Relaxed structures from a DFT study of these cases:
- an N dangling bond (backed by two Ga and one Al) with Se in place of the N near the interface of Al2O3 on Al0.25Ga0.75N(0001)
- an N dangling bond (backed by two Ga and one Al) near the interface of Al2O3 on Al0.25Ga0.75N(0001)

They can include metastable forms and reference structures, such as a clean host or a free molecule. Learned potentials proposed many of the starting structures, and made any amorphous part.

A periodic cell (Al71Ga56H3N74O79Se, charge +1, net moment 1 μB), relaxed in r2SCAN:
284
Lattice="11.4785 0 0 -0.4415 11.47 0 -0.3357 -0.4538 23.5157" pbc="T T T"
N 3.495 0.88 0.016
N 5.578 3.181 0.055
N 2.547 3.942 0.126
N 10.901 4.747 0.118
N 7.86 5.489 0.07
N 0.778 10.16 0.069
N 0.342 1.702 0.206
N 8.696 2.395 0.153
N 4.78 6.273 0.211
N 6.902 8.609 0.199
N 6.537 0.189 0.322
N 9.981 7.861 0.329
N 3.985 9.386 0.255
N 9.098 10.937 0.34
Al 5.169 1.465 0.731
Ga 2.184 2.141 0.73
Ga 7.341 3.726 0.691
Ga 10.431 2.986 0.761
Ga 4.325 4.465 0.772
Ga 1.17 5.093 0.828
Ga 9.571 6.002 0.818
Ga 6.587 6.766 0.787
Ga 2.561 10.632 0.765
Ga 10.929 11.38 0.819
Al 8.269 0.731 0.893
Al 3.67 7.633 0.868
Ga 0.241 8.467 0.863
Ga 8.631 9.117 0.912
Al 5.681 9.881 0.87
N 5.166 1.395 2.682
N 2.146 2.162 2.708
N 10.504 2.967 2.717
N 7.396 3.73 2.697
N 4.313 4.492 2.732
N 6.533 6.803 2.744
N 3.42 7.568 2.726
N 2.549 10.67 2.728
N 8.235 0.688 2.773
N 1.233 5.287 2.756
N 9.615 6.016 2.771
N 0.384 8.318 2.783
N 8.721 9.098 2.828
N 5.663 9.902 2.759
N 10.94 11.378 2.761
Al 3.441 0.932 3.347
Ga 5.636 3.191 3.327
Al 1.687 7.046 3.337
Al 6.499 0.191 3.356
Ga 0.36 1.701 3.369
Ga 8.727 2.476 3.371
Ga 2.553 3.963 3.354
Ga 10.94 4.741 3.396
Ga 7.835 5.501 3.369
Ga 4.765 6.276 3.362
Ga 10.06 7.809 3.393
Ga 6.949 8.585 3.419
Ga 3.873 9.379 3.361
Ga 0.808 10.127 3.406
Ga 9.158 10.899 3.406
N 1.667 7.036 5.246
N 6.521 0.181 5.253
N 3.405 0.897 5.261
N 0.313 1.722 5.324
N 8.784 2.477 5.327
N 5.647 3.214 5.284
N 2.546 3.975 5.3
N 10.929 4.705 5.348
N 7.815 5.544 5.32
N 4.799 6.314 5.312
N 10.036 7.839 5.339
N 3.841 9.389 5.306
N 0.826 10.127 5.347
N 6.99 8.563 5.366
N 9.172 10.84 5.356
Ga 8.284 0.682 5.937
Ga 5.174 1.431 5.912
Ga 7.415 3.734 5.928
Ga 4.321 4.507 5.897
Ga 1.226 5.26 5.949
Ga 9.607 6.027 5.931
Al 6.533 6.808 5.918
Ga 3.427 7.581 5.913
Ga 0.352 8.324 5.936
Al 8.735 9.088 5.94
Ga 5.634 9.87 5.925
Al 2.552 10.634 5.935
Ga 11.389 -0.082 5.97
Ga 2.099 2.191 5.955
Al 10.505 2.958 5.961
N 4.275 4.494 7.833
N 6.539 6.805 7.802
N 8.76 9.095 7.835
N 2.572 10.605 7.831
N -0.052 -0.054 7.927
N 8.291 0.702 7.894
N 5.165 1.444 7.859
N 2.063 2.226 7.928
N 10.503 2.902 7.869
N 7.445 3.697 7.879
N 1.258 5.226 7.922
N 9.624 6.011 7.869
N 3.436 7.621 7.863
N 0.355 8.312 7.883
N 5.591 9.873 7.871
Ga 5.633 3.234 8.446
Ga 4.762 6.297 8.418
Ga 6.968 8.613 8.45
Ga 6.505 0.191 8.507
Ga 3.4 0.92 8.52
Al 8.755 2.446 8.472
Al 2.578 3.968 8.483
Ga 10.915 4.719 8.513
Ga 7.846 5.522 8.477
Ga 1.686 7.051 8.512
Ga 10.067 7.79 8.514
Al 3.86 9.374 8.477
Ga 0.815 10.09 8.543
Ga 9.201 10.881 8.505
Al 0.338 1.687 8.552
N 4.774 6.278 10.333
N 8.784 2.457 10.358
N 5.61 3.268 10.378
N 2.66 3.979 10.39
N 7.82 5.532 10.421
N 6.946 8.693 10.379
N 3.861 9.411 10.37
N 6.467 0.203 10.472
N 3.373 0.888 10.486
N 0.31 1.678 10.497
N 10.884 4.694 10.48
N 1.7 7.028 10.48
N 10.071 7.755 10.457
N 0.857 10.041 10.504
N 9.225 10.876 10.453
Ga 7.41 3.713 10.921
Ga 1.244 5.2 10.895
Ga 5.126 1.515 11.039
Al 4.389 4.562 10.989
Ga 6.508 6.859 10.966
Ga 3.501 7.595 10.982
Ga 8.753 9.099 11.009
Al 5.601 9.901 10.996
Ga 8.284 0.677 11.056
Ga 2.091 2.229 11.073
Al 10.469 2.927 11.052
Al 2.56 10.596 11.118
Ga -0.05 -0.185 11.193
Ga 9.549 6.005 11.184
Ga 0.348 8.255 11.154
H 8.334 0.63 12.6
O 7.346 3.354 12.748
O 4.757 4.767 12.744
O 1.182 4.997 12.722
O 6.606 7.334 12.729
O 5.344 9.898 12.733
O 3.877 7.469 12.782
O 9.074 8.95 12.825
O 4.737 2.03 12.851
O 10.416 2.98 12.872
O 2.597 10.78 12.91
O 1.875 2.429 12.986
O 9.015 6.098 13.01
O 0.244 7.874 13.048
O -0.24 10.722 12.989
Al 5.698 3.392 13.626
Al 8.164 7.635 13.565
Al 8.772 2.858 13.748
Al 0.523 3.573 13.673
Al 5.328 8.282 13.702
Al 3.994 6.022 13.81
Al 0.851 6.376 13.788
Al 4.174 10.726 13.833
Al 3.319 2.177 13.991
Al 10.581 9.184 13.956
Al 1.147 11.157 14.188
O 8.69 1.27 14.587
O -0.347 5.345 14.596
O 2.413 6.172 14.665
O 5.549 0.399 14.81
O 4.148 3.559 14.835
Al 9.35 5.698 14.803
O 6.97 8.558 14.754
O 5.111 6.766 14.92
O 4.245 9.298 14.867
O 3.098 0.697 14.994
O 0.439 0.803 15.05
O 9.615 7.599 14.983
O 6.694 2.913 15.081
O 9.039 3.946 15.058
O 0.753 9.651 15.121
O 9.477 10.189 15.113
Al 10.168 0.441 15.245
Al 7.047 1.087 15.428
O 0.884 3.353 15.4
O 7.535 5.852 15.514
Al 8.003 9.547 15.844
Al 6.517 7.231 16.012
Al 7.504 4.139 16.176
Al 4.514 0.759 16.348
Al -0.1 4.738 16.333
Al 2.359 6.358 16.433
O 7.276 11.022 16.405
Al 0.553 1.927 16.542
Al 4.351 3.877 16.579
Al 4.03 9.034 16.558
O 2.514 8.108 16.743
O 10.299 1.279 16.767
O 9.755 5.69 16.802
Al 0.991 9.125 16.776
O 0.746 6.138 16.898
Al 9.653 7.474 16.904
O 6.151 1.347 17.03
O 7.991 8.17 16.977
O 3.816 2.278 17.114
O 5.933 4.437 17.214
O 5.314 7.951 17.218
O 3.273 5.123 17.301
O 10.808 8.784 17.296
O 3.948 10.669 17.292
O -0.207 3.397 17.536
O 8.487 3.702 17.662
Al 7.162 0.301 17.928
Al 9.612 2.384 17.946
O 1.513 1.326 17.981
O 1.558 9.816 18.368
Al 9.083 5.249 18.54
O 8.483 1.114 18.659
Al 3.251 2.233 18.785
O 9.717 7.119 18.844
Al 5.06 7.591 18.936
Al 5.891 4.557 19.032
Al 10.267 9.204 18.97
Al 1.509 -0.071 19.101
O 5.898 10.72 19.082
O 2.1 3.589 19.209
Al 2.926 5.222 19.248
O 8.674 10.019 19.223
Al 4.083 10.583 19.207
O -0.641 10.918 19.184
Al 0.276 3.363 19.323
O 4.653 5.928 19.311
O 3.741 8.743 19.259
O 1.686 6.568 19.396
O 3.39 0.533 19.464
O 10.562 2.058 19.477
O 4.793 3.192 19.506
O 10.65 4.834 19.457
Al 1.936 8.383 19.524
Al 9.842 0.393 19.567
O 7.528 5.135 19.56
Al -0.203 6.569 19.695
Al 7.094 9.618 19.729
O 6.471 8.03 19.818
O 0.099 8.423 19.97
O 1.55 -0.278 21.025
O 6.673 1.957 21.236
O 0.533 3.534 21.223
O 3.09 4.984 21.16
O 4.011 10.568 21.189
O 9.281 0.534 21.297
O 2.054 8.733 21.306
O 3.409 2.203 21.429
Al 5.202 2.857 21.369
O 5.8 4.666 21.418
O 10.648 6.246 21.408
Al 3.18 0.386 21.534
O 8.899 3.745 21.456
Al 7.583 5.054 21.485
O 7.208 9.691 21.507
O 7.954 6.854 21.618
O 4.791 7.564 21.614
O 9.998 9.206 21.639
Al 0.448 9.566 21.614
Al 2.23 3.542 21.745
Al 10.553 4.441 21.702
Al 8.301 2.027 21.763
Al 4.477 5.806 21.842
Al 6.585 8.011 21.755
Al 3.675 8.964 21.894
Al 9.566 7.471 22.007
Al 8.724 10.405 22.032
H 0.002 1.222 22.7
H 6.225 -0.281 22.811
Se 1.4 6.611 23.181

A periodic cell (Al71Ga56H3N74O79Se, charge +2), relaxed in r2SCAN:
284
Lattice="11.4785 0 0 -0.4415 11.47 0 -0.3357 -0.4538 23.5157" pbc="T T T"
N 3.507 0.884 0.025
N 2.556 3.937 0.134
N 10.899 4.745 0.116
N 7.862 5.489 0.096
N 0.774 10.168 0.065
N 0.351 1.705 0.211
N 8.699 2.394 0.176
N 4.781 6.269 0.231
N 6.901 8.6 0.204
N 6.54 0.173 0.344
N 9.975 7.865 0.324
N 3.983 9.385 0.252
N 9.098 10.938 0.344
N 5.612 3.168 0.419
Ga 2.192 2.139 0.743
Al 5.164 1.399 0.805
Ga 10.448 2.982 0.767
Ga 7.402 3.737 0.754
Ga 4.3 4.489 0.82
Ga 1.173 5.095 0.822
Ga 9.584 6.009 0.818
Ga 6.587 6.761 0.799
Ga 2.556 10.626 0.763
Ga 10.933 11.381 0.821
Al 8.272 0.723 0.91
Al 3.659 7.632 0.867
Ga 0.241 8.468 0.851
Ga 8.633 9.115 0.914
Al 5.681 9.863 0.879
N 5.164 1.374 2.739
N 2.15 2.16 2.719
N 10.508 2.965 2.723
N 3.417 7.568 2.728
N 2.546 10.668 2.728
N 8.235 0.686 2.788
N 7.407 3.734 2.76
N 4.307 4.494 2.783
N 1.231 5.285 2.754
N 9.615 6.02 2.775
N 6.531 6.802 2.762
N 0.382 8.317 2.775
N 8.72 9.098 2.831
N 5.662 9.896 2.767
N 10.94 11.378 2.763
Ga 5.633 3.183 3.344
Al 1.681 7.046 3.333
Al 6.508 0.174 3.379
Al 3.427 0.921 3.37
Ga 0.361 1.697 3.373
Ga 8.745 2.463 3.39
Ga 2.533 3.963 3.369
Ga 10.939 4.744 3.397
Ga 7.843 5.52 3.387
Ga 4.759 6.293 3.377
Ga 10.064 7.813 3.391
Ga 6.952 8.588 3.425
Ga 3.867 9.379 3.364
Ga 0.804 10.123 3.403
Ga 9.163 10.894 3.41
N 1.664 7.036 5.243
N 6.523 0.176 5.271
N 3.402 0.894 5.277
N 0.312 1.722 5.327
N 8.784 2.475 5.342
N 5.647 3.213 5.302
N 2.543 3.975 5.312
N 7.815 5.545 5.336
N 4.796 6.314 5.324
N 10.035 7.84 5.339
N 3.839 9.388 5.309
N 0.824 10.126 5.346
N 10.928 4.706 5.351
N 6.989 8.563 5.372
N 9.172 10.839 5.36
Ga 8.287 0.676 5.944
Ga 5.172 1.425 5.919
Ga 7.416 3.733 5.936
Ga 4.319 4.506 5.903
Ga 9.614 6.03 5.934
Al 6.53 6.811 5.922
Ga 3.418 7.582 5.914
Ga 0.352 8.325 5.934
Al 8.736 9.088 5.94
Ga 5.63 9.863 5.93
Al 2.547 10.628 5.939
Ga 11.39 -0.083 5.97
Ga 2.096 2.188 5.963
Al 10.511 2.959 5.966
Ga 1.224 5.264 5.952
N 4.275 4.494 7.837
N 6.537 6.804 7.805
N 8.758 9.095 7.837
N 2.569 10.604 7.832
N -0.054 -0.055 7.926
N 8.291 0.701 7.899
N 5.165 1.442 7.865
N 2.062 2.225 7.931
N 10.504 2.903 7.872
N 7.447 3.697 7.885
N 1.257 5.226 7.922
N 9.623 6.012 7.871
N 3.433 7.62 7.861
N 0.354 8.312 7.881
N 5.59 9.872 7.875
Ga 5.631 3.234 8.446
Ga 4.758 6.3 8.416
Ga 6.506 0.189 8.505
Ga 3.397 0.918 8.52
Al 8.758 2.446 8.47
Al 2.575 3.968 8.483
Ga 10.917 4.721 8.513
Ga 7.846 5.524 8.477
Ga 1.683 7.051 8.51
Ga 10.068 7.793 8.513
Ga 6.967 8.613 8.45
Al 3.856 9.373 8.476
Ga 0.812 10.089 8.541
Ga 9.202 10.881 8.502
Al 0.338 1.685 8.553
N 4.772 6.28 10.329
N 8.785 2.453 10.359
N 5.611 3.268 10.374
N 2.66 3.978 10.388
N 7.822 5.534 10.419
N 6.944 8.691 10.38
N 3.859 9.408 10.365
N 6.468 0.203 10.471
N 3.373 0.886 10.482
N 0.311 1.675 10.495
N 10.886 4.695 10.479
N 1.699 7.028 10.476
N 10.071 7.757 10.454
N 0.853 10.04 10.499
N 9.223 10.876 10.454
Ga 7.411 3.715 10.912
Ga 1.246 5.2 10.892
Ga 8.283 0.675 11.044
Ga 5.125 1.514 11.031
Al 10.474 2.928 11.046
Al 4.39 4.562 10.981
Ga 6.505 6.854 10.964
Ga 3.498 7.595 10.98
Ga 8.75 9.098 11.009
Al 5.595 9.898 10.994
Ga 2.092 2.227 11.067
Al 2.557 10.592 11.108
Ga -0.048 -0.186 11.193
Ga 9.552 6.007 11.178
Ga 0.349 8.256 11.15
H 8.333 0.608 12.597
O 7.355 3.356 12.736
O 4.773 4.775 12.728
O 1.193 5 12.719
O 6.598 7.338 12.724
O 5.333 9.9 12.727
O 4.744 2.027 12.839
O 3.871 7.467 12.778
O 9.068 8.949 12.822
O 10.425 2.985 12.865
O 2.584 10.766 12.895
O 1.875 2.427 12.98
O 9.02 6.108 13
O 0.246 7.877 13.041
O -0.25 10.722 12.989
Al 5.704 3.395 13.604
Al 8.153 7.635 13.562
Al 8.783 2.867 13.733
Al 0.531 3.577 13.664
Al 5.316 8.289 13.697
Al 3.998 6.017 13.803
Al 0.862 6.383 13.78
Al 4.157 10.733 13.824
Al 3.325 2.172 13.972
Al 10.576 9.173 13.957
Al 1.146 11.146 14.176
O 8.697 1.27 14.558
O -0.336 5.357 14.593
O 2.418 6.176 14.665
O 6.965 8.568 14.746
O 5.565 0.393 14.792
O 4.146 3.572 14.798
Al 9.366 5.714 14.783
O 5.11 6.77 14.915
O 4.232 9.304 14.86
O 3.117 0.674 14.959
O 9.055 3.955 15.043
O 9.633 7.61 14.977
O 0.442 0.797 15.052
O 6.704 2.916 15.061
O 0.751 9.648 15.121
O 9.474 10.188 15.108
Al 10.168 0.437 15.23
Al 7.055 1.093 15.411
O 0.875 3.354 15.395
O 7.555 5.876 15.466
Al 7.998 9.552 15.838
Al 6.517 7.235 15.997
Al 7.524 4.159 16.129
Al 4.53 0.747 16.313
Al -0.103 4.743 16.328
Al 2.355 6.362 16.431
O 7.284 11.035 16.399
Al 0.527 1.932 16.52
Al 4.348 3.885 16.535
Al 4.024 9.038 16.55
O 10.28 1.286 16.754
O 9.754 5.699 16.798
O 2.509 8.111 16.753
Al 0.987 9.133 16.779
O 0.747 6.133 16.909
Al 9.657 7.485 16.895
O 6.147 1.355 17.015
O 3.798 2.273 17.028
O 7.991 8.171 16.967
O 5.937 4.496 17.115
O 5.316 7.966 17.208
O 3.27 5.112 17.288
O 10.805 8.796 17.307
O 3.942 10.677 17.285
O -0.213 3.396 17.532
O 8.472 3.716 17.646
Al 7.159 0.308 17.916
Al 9.599 2.394 17.94
O 1.512 1.313 17.961
O 1.556 9.828 18.376
Al 9.081 5.262 18.527
Al 3.108 2.185 18.628
O 8.465 1.135 18.666
O 9.711 7.123 18.846
Al 5.9 4.632 18.899
Al 5.058 7.616 18.926
Al 10.254 9.204 18.982
Al 1.495 -0.079 19.124
O 5.889 10.741 19.081
O 2.091 3.577 19.185
Al 2.932 5.216 19.225
O 8.659 10.035 19.221
Al 4.071 10.598 19.197
O -0.652 10.923 19.212
O 4.812 3.246 19.338
Al 0.26 3.377 19.326
O 4.661 5.945 19.273
O 3.738 8.756 19.26
O 1.688 6.563 19.397
O 3.388 0.575 19.459
O 10.559 2.059 19.471
O 10.636 4.835 19.456
O 7.505 5.143 19.543
Al 1.934 8.381 19.525
Al 9.822 0.401 19.573
Al -0.205 6.571 19.697
Al 7.08 9.636 19.738
O 6.465 8.044 19.82
O 0.097 8.423 19.971
O 1.569 -0.256 21.034
Al 5.181 2.896 21.045
O 3.106 4.973 21.132
O 0.547 3.543 21.221
O 4.012 10.577 21.179
O 9.237 0.543 21.299
O 6.6 1.972 21.336
O 2.053 8.743 21.303
O 5.774 4.622 21.449
O 10.634 6.24 21.405
Al 3.212 0.407 21.545
O 3.511 2.245 21.464
O 8.876 3.736 21.453
Al 7.561 5.04 21.474
O 7.198 9.691 21.517
O 7.935 6.834 21.621
O 4.785 7.55 21.617
O 9.985 9.206 21.63
Al 0.45 9.574 21.619
Al 10.546 4.436 21.706
Al 8.269 2.029 21.794
Al 2.248 3.55 21.757
Al 6.577 8.007 21.757
Al 4.468 5.796 21.867
Al 3.675 8.967 21.889
Al 9.554 7.467 22.004
Al 8.715 10.406 22.038
H 0.017 1.225 22.704
H 6.211 -0.284 22.833
Se 1.393 6.613 23.178

A periodic cell (Al71Ga56H3N74O79Se), relaxed in r2SCAN:
284
Lattice="11.4785 0 0 -0.4415 11.47 0 -0.3357 -0.4538 23.5157" pbc="T T T"
N 3.499 0.875 0.017
N 5.579 3.178 0.045
N 2.547 3.935 0.133
N 10.905 4.747 0.128
N 7.865 5.488 0.068
N 0.776 10.164 0.07
N 0.344 1.703 0.209
N 8.701 2.391 0.151
N 4.785 6.269 0.218
N 6.9 8.606 0.199
N 6.539 0.184 0.324
N 9.978 7.861 0.329
N 3.983 9.379 0.259
N 9.099 10.934 0.341
Al 5.173 1.464 0.73
Ga 2.188 2.138 0.733
Ga 7.344 3.722 0.688
Ga 10.435 2.983 0.765
Ga 4.329 4.455 0.776
Ga 1.18 5.091 0.832
Ga 9.574 5.999 0.82
Ga 6.588 6.757 0.788
Ga 2.561 10.628 0.768
Ga 10.933 11.38 0.82
Al 8.272 0.728 0.893
Al 3.666 7.62 0.867
Ga 0.243 8.464 0.859
Ga 8.632 9.112 0.913
Al 5.68 9.874 0.873
N 5.166 1.394 2.681
N 2.147 2.16 2.712
N 10.505 2.965 2.719
N 7.395 3.729 2.694
N 4.313 4.489 2.737
N 6.531 6.802 2.747
N 3.418 7.565 2.728
N 2.548 10.669 2.73
N 8.233 0.687 2.772
N 1.234 5.285 2.761
N 9.613 6.015 2.773
N 0.383 8.317 2.783
N 8.718 9.098 2.829
N 5.661 9.901 2.761
N 10.939 11.377 2.763
Al 3.441 0.931 3.347
Ga 5.638 3.192 3.327
Al 1.684 7.045 3.336
Al 6.498 0.191 3.355
Ga 0.36 1.7 3.369
Ga 8.726 2.477 3.37
Ga 2.553 3.964 3.356
Ga 10.939 4.742 3.394
Ga 7.833 5.501 3.369
Ga 4.763 6.276 3.363
Ga 10.059 7.808 3.391
Ga 6.948 8.583 3.419
Ga 3.87 9.376 3.361
Ga 0.804 10.125 3.404
Ga 9.156 10.897 3.406
N 1.665 7.036 5.247
N 6.519 0.18 5.253
N 3.404 0.895 5.263
N 0.311 1.722 5.325
N 8.782 2.476 5.326
N 5.645 3.213 5.286
N 2.544 3.974 5.304
N 10.926 4.704 5.35
N 7.811 5.543 5.321
N 4.797 6.313 5.316
N 10.034 7.839 5.339
N 3.839 9.388 5.307
N 0.825 10.127 5.348
N 6.988 8.562 5.368
N 9.169 10.84 5.357
Ga 8.283 0.681 5.938
Ga 5.174 1.43 5.912
Ga 7.414 3.733 5.927
Ga 4.321 4.505 5.896
Ga 1.224 5.259 5.947
Ga 9.606 6.026 5.928
Al 6.531 6.806 5.918
Ga 3.425 7.579 5.912
Ga 0.35 8.323 5.933
Al 8.734 9.086 5.939
Ga 5.633 9.869 5.925
Al 2.55 10.632 5.933
Ga 11.387 -0.083 5.969
Ga 2.097 2.19 5.954
Al 10.504 2.957 5.959
N 4.273 4.495 7.836
N 6.536 6.806 7.803
N 8.756 9.096 7.833
N 2.569 10.606 7.831
N -0.056 -0.053 7.926
N 8.287 0.705 7.894
N 5.162 1.445 7.861
N 2.06 2.227 7.929
N 10.5 2.903 7.867
N 7.441 3.698 7.879
N 1.255 5.226 7.924
N 9.62 6.011 7.869
N 3.433 7.622 7.866
N 0.351 8.313 7.883
N 5.586 9.874 7.871
Ga 5.63 3.235 8.446
Ga 4.759 6.299 8.416
Ga 6.965 8.617 8.447
Ga 6.503 0.192 8.511
Ga 3.398 0.92 8.518
Al 0.333 1.687 8.549
Al 8.751 2.447 8.472
Al 2.575 3.969 8.481
Ga 10.911 4.719 8.509
Ga 7.843 5.523 8.474
Ga 1.681 7.052 8.509
Ga 10.062 7.792 8.511
Al 3.857 9.376 8.475
Ga 0.81 10.092 8.539
Ga 9.196 10.883 8.508
N 4.769 6.279 10.335
N 8.78 2.464 10.355
N 5.607 3.27 10.381
N 2.657 3.979 10.39
N 7.816 5.535 10.421
N 6.94 8.695 10.38
N 3.857 9.412 10.371
N 6.462 0.204 10.472
N 3.37 0.888 10.487
N 0.306 1.68 10.496
N 10.881 4.695 10.48
N 1.696 7.029 10.482
N 10.066 7.758 10.456
N 0.853 10.043 10.503
N 9.216 10.881 10.452
Ga 7.409 3.714 10.921
Ga 1.24 5.2 10.892
Ga 5.126 1.514 11.037
Al 10.463 2.929 11.048
Al 4.386 4.562 10.987
Ga 6.505 6.861 10.962
Ga 3.497 7.596 10.979
Ga 8.749 9.104 11.005
Al 5.598 9.904 10.994
Ga 8.282 0.682 11.072
Ga 2.087 2.229 11.068
Ga 0.343 8.256 11.149
Al 2.555 10.597 11.116
Ga -0.058 -0.186 11.188
Ga 9.545 6.008 11.178
H 8.313 0.683 12.605
O 4.748 4.765 12.745
O 1.177 4.994 12.721
O 6.601 7.332 12.729
O 5.34 9.897 12.733
O 7.341 3.363 12.753
O 3.873 7.471 12.782
O 9.069 8.952 12.825
O 4.736 2.027 12.854
O 10.414 2.976 12.872
O 2.594 10.78 12.911
O 1.875 2.426 12.985
O 9.012 6.101 13.008
O 0.239 7.874 13.049
O -0.243 10.719 12.988
Al 5.695 3.391 13.626
Al 8.16 7.636 13.56
Al 8.768 2.846 13.746
Al 0.521 3.567 13.67
Al 5.324 8.281 13.7
Al 3.99 6.023 13.807
Al 0.845 6.374 13.786
Al 4.171 10.726 13.834
Al 3.318 2.175 13.991
Al 10.575 9.185 13.951
Al 1.143 11.156 14.185
O 8.69 1.278 14.622
O -0.352 5.344 14.596
O 2.408 6.171 14.663
O 5.547 0.396 14.816
O 4.143 3.557 14.839
Al 9.344 5.696 14.799
O 6.967 8.556 14.754
O 5.106 6.765 14.919
O 4.243 9.298 14.868
O 3.096 0.697 14.997
O 0.436 0.804 15.046
O 9.61 7.597 14.983
O 6.684 2.911 15.086
O 9.032 3.945 15.051
O 0.753 9.653 15.123
O 9.475 10.188 15.115
Al 10.166 0.44 15.255
Al 7.046 1.086 15.436
O 0.881 3.351 15.397
O 7.529 5.848 15.516
Al 8.001 9.542 15.844
Al 6.514 7.228 16.011
Al 7.503 4.135 16.177
Al -0.104 4.735 16.332
Al 4.512 0.757 16.353
Al 2.357 6.354 16.432
O 7.27 11.012 16.411
Al 0.558 1.921 16.544
Al 4.354 3.873 16.584
Al 4.029 9.032 16.56
O 2.512 8.105 16.74
O 10.313 1.262 16.783
O 9.752 5.687 16.8
Al 0.99 9.123 16.776
O 0.744 6.135 16.894
Al 9.652 7.471 16.905
O 6.152 1.342 17.037
O 7.988 8.165 16.976
O 3.818 2.275 17.122
O 5.936 4.431 17.224
O 5.313 7.947 17.218
O 3.274 5.121 17.298
O 10.807 8.782 17.296
O 3.949 10.665 17.294
O -0.204 3.39 17.532
O 8.492 3.695 17.659
Al 7.164 0.296 17.934
Al 9.618 2.378 17.947
O 1.514 1.316 17.978
O 1.558 9.811 18.369
Al 9.084 5.243 18.539
O 8.488 1.109 18.658
Al 3.267 2.234 18.801
O 9.717 7.12 18.841
Al 5.06 7.586 18.937
Al 5.893 4.551 19.047
Al 10.268 9.196 18.974
Al 1.512 -0.074 19.103
O 5.899 10.714 19.085
O 2.101 3.587 19.201
O 8.673 10.014 19.214
Al 4.085 10.578 19.214
O -0.638 10.911 19.189
Al 0.278 3.366 19.324
Al 2.929 5.217 19.254
O 4.654 5.923 19.305
O 3.741 8.739 19.253
O 10.658 4.837 19.436
O 1.689 6.563 19.395
O 3.394 0.528 19.463
O 10.567 2.056 19.479
O 4.793 3.188 19.514
Al 1.936 8.378 19.527
Al 9.846 0.389 19.568
O 7.535 5.129 19.562
Al -0.204 6.564 19.695
Al 7.097 9.613 19.731
O 6.471 8.027 19.817
O 0.101 8.414 19.968
O 1.553 -0.281 21.025
O 6.688 1.961 21.218
O 0.538 3.541 21.221
O 3.095 4.978 21.161
O 4.012 10.561 21.189
O 9.285 0.526 21.294
O 2.056 8.732 21.305
O 3.407 2.198 21.425
Al 5.215 2.849 21.397
O 5.804 4.667 21.412
O 10.639 6.236 21.403
Al 3.181 0.382 21.543
O 8.91 3.742 21.456
Al 7.589 5.05 21.497
O 7.213 9.687 21.506
O 7.954 6.853 21.615
O 4.79 7.559 21.611
O 10 9.201 21.634
Al 0.451 9.564 21.625
Al 10.559 4.436 21.728
Al 8.306 2.023 21.766
Al 2.233 3.54 21.76
Al 6.585 8.007 21.763
Al 4.478 5.8 21.857
Al 3.674 8.958 21.903
Al 9.566 7.466 22.012
Al 8.728 10.4 22.037
H 0.005 1.22 22.703
H 6.228 -0.288 22.813
Se 1.393 6.611 23.189
